Calculated properties

hexagonal B32Si5Ti20 [P-62m]; r2SCAN; total magnetic moment per atom 0.00 μB per atom
orthorhombic AsRhSe [Pna21]; r2SCAN+rVV10; total magnetic moment per atom 0.00 μB per atom
tetragonal Ni6SiTi [P4/mmm]; r2SCAN; total magnetic moment per atom 0.00 μB per atom
trigonal K8N18O18Sc9Zr18 [P3m1]; r2SCAN; total magnetic moment per atom 0.00 μB per atom